| compound | case | theory | remark | modification-induced vacuum level shift, measured against the potential deep inside the slab [eV] |
|---|---|---|---|---|
| InGaZnO4 (amorphous, initially bare) after HCl adsorption to a surface coverage of 7.7 per square nanometer | 1.16 nm² surface cell | HSE06//r²SCAN+rVV10 | a rebuilt layer, which a real surface needn't reach; one patch of a glass that a learned potential made | 0.04 |
| originally bare a-HfO2 slab with 5.0 S atoms/nm² substituted on O sites | 1.20 nm² surface cell | r²SCAN+rVV10 | a rebuilt layer, which a real surface needn't reach; one patch of a glass that a learned potential made | 0.92 |
| initially clean Si(100)-p(2×2) with buckled dimers after adsorption of 6.8 F atoms per nm² | 1.18 nm² surface cell | HSE06//r²SCAN+rVV10 | r2SCAN+rVV10 missed its lab check on level shifts | 1.34 |
| MgO(111) pre-hydroxylated to 13.1 bridging OH/nm², with 13.1 OH/nm² subsequently displaced by Cl | 0.92 nm² surface cell | HSE06//r²SCAN+rVV10 | a rebuilt layer, which a real surface needn't reach | 3.91 |
| AlN(10-10), with one F on each top Al and one H on each top N, after replacing 1.1 N per nm² by 3 F each | 0.93 nm² surface cell | RPBE//r²SCAN+rVV10 | a rebuilt layer, which a real surface needn't reach | 0.36 |
| a rearranged form of bare β-Si3N4(0001), after replacing 0.7 N per nm² by 3 F each | 1.50 nm² cell | HSE06//r²SCAN+rVV10 | a rebuilt layer, which a real surface needn't reach | 0.30 |
| initially bare amorphous Al2O3, after adsorbing 0.9 HCl per nm² | 1.11 nm² cell | RPBE//r²SCAN+rVV10 | a rebuilt layer, which a real surface needn't reach; one patch of a glass that a learned potential made | 0.30 |
| HF adsorbed at 4.5 nm⁻² on fluorinated bixbyite In2O3(111) bearing 3.4 bridge-bonded F per nm² | 1.78 nm² surface cell | rev-vdW-DF2//r²SCAN+rVV10 | a rebuilt layer, which a real surface needn't reach | 0.42 |
| initially bare Si0.5Ge0.5(100), with buckled dimers (p(2×2)), after adsorbing 8.2 Br per nm² | 1.23 nm² cell | RPBE//r²SCAN+rVV10 | a rebuilt layer, which a real surface needn't reach; one random arrangement of the alloy; r2SCAN+rVV10 missed its lab check on level shifts | 0.74 |
| fluorine-terminated wurtzite ZnO(0001) with 5.6 F/nm² in bridging sites, after HF adsorption at 5.5 molecules/nm² | 1.08 nm² surface cell | RPBE//r²SCAN+rVV10 | a rebuilt layer, which a real surface needn't reach; the polar slab has an unscreened field | -0.98 |
| initially clean InP(110) after adsorption of 10.9 F atoms per nm² | 1.47 nm² surface cell | HSE06//r²SCAN+rVV10 | a rebuilt layer, which a real surface needn't reach; r2SCAN+rVV10 missed its lab check on level shifts | 0.80 |
| rearranged OH-terminated amorphous SiO2 after adsorption of 1.4 HCl/nm² | 1.45 nm² surface cell | HSE06//r²SCAN+rVV10 | a rebuilt layer, which a real surface needn't reach; one patch of a glass that a learned potential made | 0.67 |
| initially clean monoclinic ZrO2(-111) with 1.5 × 10¹⁴ O atoms per cm² replaced, each by 2 F atoms | 1.33 nm² surface cell | RPBE//r²SCAN+rVV10 | - | 0.15 |
| initially clean Ge(100)-p(2×2) with buckled dimers after adsorption of 9.4 H atoms per nm² | 1.28 nm² surface cell | r²SCAN+rVV10 | a rebuilt layer, which a real surface needn't reach; this method missed its lab check on level shifts | -0.20 |
| HF-covered GaAs(110) (4.4 HF/nm², initially bare) | 1.35 nm² surface cell | HSE06//r²SCAN+rVV10 | r2SCAN+rVV10 missed its lab check on level shifts | 1.10 |
| initially bare rutile TiO2(110), after replacing 7.8 O per nm² by 2 Cl each | 1.15 nm² cell | rev-vdW-DF2//r²SCAN+rVV10 | a rebuilt layer, which a real surface needn't reach; sensitive to the slab's thickness | 1.20 |
| hydroxylated (010) face of beta-Ga2O3, originally bearing 5.8 terminal and 5.8 bridging OH per square nanometer, of which 5.8 per square nanometer are replaced by fluorine | 1.37 nm² surface cell | RPBE//r²SCAN+rVV10 | - | 1.39 |
| 4H-SiC(0001), with one H on each top Si atom, after adsorbing 12.2 H per nm² | 0.98 nm² surface cell | RPBE//r²SCAN+rVV10 | a rebuilt layer, which a real surface needn't reach; on the hexagonally stacked one of this polytype's two terraces; r2SCAN+rVV10 missed its lab check on level shifts | -0.31 |
| GaN(0001), with OH on three in four of the top Ga atoms and H2O on the rest, after adsorbing 5.7 HF per nm² | 1.05 nm² cell | r²SCAN+rVV10 | a rebuilt layer, which a real surface needn't reach; the polar slab has an unscreened field; the starting surface has a lower form | 0.52 |